First-principles data

Crystal  System  Functional  Remark  Harmonic band position averaged over modes with intensities as weights [cm-1]
amorphous SiO₂ surface model (OH coverage = 4.1 nm⁻²)  band of the symmetric C-H stretch of CH3 bonded to O (3 modes per cell) at the reacting site before the step O-H* + O-Hf(OMe)3* → (O)2Hf(OMe)2* + MeOH (earlier: Hf(OMe)4 monomer binds at O-H and loses OMe as MeOH), 1.5 nm² surface cell  rev-vdW-DF2  such values missed their lab check in r2SCAN+rVV10; one small patch, and a learned potential made the glass  2903